## Ba2Bi2S5 (space group C2/m, monoclinic)
hybrid DFT (HSE06) results
lattice constant a: 14.58 Å
b: 5.355 Å
c: 8.486 Å
crystal density: 5.232 g/cm3
mean nearest-neighbour (NN) spacing: 2.852 Å
β angle of the conventional unit cell: 125.2 degrees

## HfPd4Pt3 (space group C2/m, monoclinic), Mn_Hf, site fraction 1/4
DFT (r2SCAN) results
lattice constant a: 16.25 Å
b: 3.995 Å
c: 3.911 Å
average distance from the dopant site to its 12 nearest neighbors: 2.774 Å
atomic volume change ΔΩ/Ω0: -0.881 %

## La2Mg4PdPt (space group Amm2, orthorhombic), Lu_La (next to 10 Mg and 3 Pd), site fraction 1/6
DFT (r2SCAN) results
lattice constant a: 8.347 Å
b: 4.270 Å
c: 10.42 Å
average distance from the dopant site to its 13 nearest neighbors: 3.321 Å
atomic volume change ΔΩ/Ω0: -1.706 %

## K2NbO6Ta (space group I4mm, tetragonal), Hf_Nb, site fraction 1/4
DFT (r2SCAN) results
lattice constant a: 5.673 Å
c: 8.055 Å
average distance from the dopant site to its 6 nearest neighbors: 2.069 Å
atomic volume change ΔΩ/Ω0: 0.862 %

## Au4In2SbSn (space group I4/mmm, tetragonal)
DFT (r2SCAN) results
lattice constant a: 5.668 Å
c: 11.45 Å

## ZnN2O6 (space group Pa-3)
DFT (r2SCAN) results
lattice constant a: 7.490 Å

## AsIn4P3 (space group P-4m2, tetragonal)
DFT (r2SCAN) results
lattice constant a: 4.211 Å
c: 11.91 Å

## Co2AgCu4 (space group R3m), Au substituting for Co (site 1 of 2), 25% Au
DFT (PBEsol) results
lattice constant a: 2.618 Å
c: 44.30 Å
average distance from the dopant site to its 12 nearest neighbors: 2.684 Å
atomic volume change ΔΩ/Ω0: 4.865 %

## MgO2Sn (space group Pmm2, orthorhombic), Sb_Sn (site 1 of 2), site fraction 1/6
r2SCAN+rVV10 results
lattice constant a: 3.714 Å
b: 11.42 Å
c: 4.564 Å
average distance from the dopant site to its 4 nearest neighbors: 2.099 Å
atomic volume change ΔΩ/Ω0: -3.231 %

## Ir2SrZn (space group R-3m, rhombohedral), Pt_Ir, site fraction 1/16
DFT (PBEsol) results
lattice constant a: 4.399 Å
c: 16.04 Å
average distance from the dopant site to its 7 nearest neighbors: 2.633 Å
atomic volume change ΔΩ/Ω0: 0.039 %

## GaIn3Se4 (space group R3m, rhombohedral), Te_Se (site 3 of 4), site fraction 1/16
r2SCAN+D3(BJ) results
lattice constant a: 3.973 Å
c: 50.37 Å
average distance from the dopant site to its 3 nearest neighbors: 2.672 Å
atomic volume change ΔΩ/Ω0: 1.482 %

## Br5Ce2 (space group P2_1/m, monoclinic)
DFT (PBEsol) results
lattice constant a: 7.779 Å
b: 4.104 Å
c: 13.43 Å
crystal density: 5.265 g/cm3
mean nearest-neighbour (NN) spacing: 2.973 Å
β angle of the conventional unit cell: 90.74 degrees

## C2OTi4 (space group C2/m, monoclinic)
DFT (r2SCAN) results
lattice constant a: 11.26 Å
b: 3.018 Å
c: 5.234 Å
crystal density: 4.849 g/cm3
mean nearest-neighbour (NN) spacing: 2.079 Å
β angle of the conventional unit cell: 117.0 degrees

## Ag4Hg2Ge2PS7 (space group Cm), far pair
DFT (r2SCAN) results
lattice constant a: 24.63 Å
b: 7.878 Å
c: 8.040 Å
minimum distance between the two phosphorus atoms: 5.834 Å

## Ba2P (space group Cmce, orthorhombic), Se_P, site fraction 1/8
DFT (PBEsol) results
lattice constant a: 4.562 Å
b: 7.829 Å
c: 15.97 Å
average distance from the dopant site to its 6 nearest neighbors: 3.218 Å
atomic volume change ΔΩ/Ω0: -0.788 %

## Cd4ZnSe5 (space group R3m)
hybrid DFT (HSE06) results
lattice constant a: 4.278 Å
c: 52.63 Å
crystal density: 5.435 g/cm3
mean nearest-neighbour (NN) spacing: 2.600 Å
minimum nearest-neighbour distance: 2.465 Å